MS-B86bl predicts that the (110) facet of ScAgZn2 (space group F-43m, No. 216) (11.3 Å thin film) has a workfunction of 3.9 eV.